Simulation summary

The (11-20) surface of BeZn2Se2Te (P3m1) (6.0 Å film) was studied in DFT-PBEsol, where its γ_surf equals 0.46 J/m^2. rhombohedral Co3Al4(0001) surface (R-3m, no. 166) (d_slab = 6.4 Å) was studied in DFT-r2SCAN, where its γ_surf equals 1.86 J/m^2. tetragonal Zr2PtGe2(100) surface (P4/mbm, no. 127) (d_slab = 6.5 Å) was studied in optB88-vdW (remark: doubtful: it includes the strain energy of another functional's geometry), where its γ_surf equals 1.51 J/m^2. Within DFT-r2SCAN, monoclinic SrAg2Te2(110) surface (C2/c, no. 15) (d_slab = 9.7 Å) is found to have a γ_surf of 0.29 J/m^2. Within DFT-PBEsol, the (10-11) surface of Ag2CuAl2 (R-3m) (9.9 Å film) (remark: doubtful: the reference from which the result counts may be unsound) is found to have a γ_surf of 1.13 J/m^2. Within DFT-r2SCAN, tetragonal Y4RuPt3(110) surface (P4/mmm, no. 123) (d_slab = 4.8 Å) is found to have a γ_surf of 1.17 J/m^2. Within vdW-DF3-opt2, tetragonal CaNiRuGe2(100) surface (I-4m2, no. 119) (d_slab = 4.0 Å) (remark: doubtful: it includes the strain energy of another functional's geometry) is found to have a γ_surf of 1.54 J/m^2. The (11-20) surface of Mg2NiO3 (P-3m1) (4.5 Å film) was studied in PBEsol+SOC (remark: doubtful: it includes the strain energy of another functional's geometry), where its γ_surf equals 2.08 J/m^2. monoclinic Mg3Pb4Se7(100) surface (C2/m, no. 12) (d_slab = 8.3 Å) was studied in DFT-PBEsol, where its γ_surf equals 0.41 J/m^2. Within DFT-r2SCAN, the (11-20) surface of Hf4AuC2P (P-6m2) (8.3 Å film) is found to have a γ_surf of 2.18 J/m^2. monoclinic ordered GeSe0.5Te0.5(010) surface (Cm, no. 8) (d_slab = 8.1 Å) was studied in vdW-DF3-opt2 (remark: doubtful: it includes the strain energy of another functional's geometry), where its γ_surf equals 0.42 J/m^2. monoclinic Ca2Pd3Sb2(100) surface (C2/m, no. 12) (d_slab = 9.9 Å) was studied in optB88-vdW (remark: doubtful: it includes the strain energy of another functional's geometry), where its γ_surf equals 0.86 J/m^2. Within SevenNet-0 (machine-learned potential), full-Heusler MnRu2Sn(110) surface (d_slab = 6.5 Å) (remark: not the ground state) is found to have a γ_surf of 1.84 J/m^2. tetragonal Sr5AgZn4(101) surface (P4/mmm, no. 123) (d_slab = 3.7 Å) was studied in HISS (remark: doubtful: it includes the strain energy of another functional's geometry), where its γ_surf equals 0.66 J/m^2. monoclinic RbO2F2(100) surface (C2/m, no. 12) (d_slab = 10.0 Å) was studied in DFT-r2SCAN (remark: doubtful: it includes the strain energy of another functional's geometry), where its γ_surf equals 0.07 J/m^2. Within MACE-MPA-0 (machine-learned potential), the (10-10) surface of WRu5 (P-62m) (4.1 Å film) is found to have a γ_surf of 2.97 J/m^2. tetragonal Zn2In3(101) surface (P4/mbm, no. 127) (d_slab = 12.6 Å) was studied in DFT-PBEsol, where its γ_surf equals 0.58 J/m^2. tetragonal AgBGeO4(100) surface (I-4, no. 82) (d_slab = 12.1 Å) was studied in optB86b-vdW (remark: doubtful: it includes the strain energy of another functional's geometry), where its γ_surf equals 1.40 J/m^2. trigonal TaW4Mo(11-20) surface (P-3m1, no. 164) (d_slab = 11.2 Å) was studied in r²SCAN+D3(BJ)-ATM+SOC, where its γ_surf equals 3.66 J/m^2. Within DFT-r2SCAN, rhombohedral Pd2NiAu(10-10) surface (R-3m, no. 166) (d_slab = 4.0 Å) is found to have a γ_surf of 1.56 J/m^2. cubic Ti2CrIr(110) surface (Fm-3m, no. 225) (d_slab = 4.3 Å) was studied in PET-OMat-S (machine-learned potential), where its γ_surf equals 2.15 J/m^2. trigonal La4Au2Ag3(11-20) surface (P-3m1, no. 164) (d_slab = 10.2 Å) was studied in MS-PBEl (remark: doubtful: it includes the strain energy of another functional's geometry), where its γ_surf equals 0.80 J/m^2. hexagonal HfNiGa(10-10) surface (P-62m, no. 189) (d_slab = 11.8 Å) was studied in PET-MAD-S 1.6 (machine-learned potential), where its γ_surf equals 2.37 J/m^2. Within DFT-r2SCAN, tetragonal WCo2Al(110) surface (P4/mmm, no. 123) (d_slab = 3.8 Å) is found to have a γ_surf of 2.96 J/m^2. trigonal Fe2Co3Ge(10-10) surface (P-3m1, no. 164) (d_slab = 10.3 Å) was studied in PET-OMat-S (machine-learned potential), where its γ_surf equals 2.23 J/m^2. monoclinic WAlO4(110) surface (C2/m, no. 12) (d_slab = 9.7 Å) was studied in r²SCAN+rVV10, where its γ_surf equals 1.86 J/m^2. Within PET-OMat-S (machine-learned potential), cubic NiBiSe(001) surface (P213, no. 198) (d_slab = 6.1 Å) is found to have a γ_surf of 0.37 J/m^2. Within DFT-r2SCAN, the (010) surface of Ba3MoO6 (C2/m) (12.1 Å film) (remark: doubtful: the cells may differ in a second way, such as a distortion that only some of them made, so their differences needn't come from the stated change) is found to have a γ_surf of 0.62 J/m^2. monoclinic Ag2Cr2SiS6(010) surface (C2/m, no. 12) (d_slab = 15.4 Å) was studied in PET-OMat-S (machine-learned potential) (remark: not the ground state), where its γ_surf equals 0.56 J/m^2. trigonal Pt2Ag(10-11) surface (P-3m1, no. 164) (d_slab = 13.6 Å) was studied in DFT (LDA) (remark: doubtful: it includes the strain energy of another functional's geometry), where its γ_surf equals 2.04 J/m^2. Within r²SCAN+SOC, the (10-10) surface of ScHfP2 (R-3m) (6.4 Å film) (remark: doubtful: it includes the strain energy of another functional's geometry) is found to have a γ_surf of 2.15 J/m^2. tetragonal Nb2VAu(110) surface (P4/mmm, no. 123) (d_slab = 11.4 Å) was studied in DFT (LDA) (remark: doubtful: it includes the strain energy of another functional's geometry), where its γ_surf equals 2.13 J/m^2.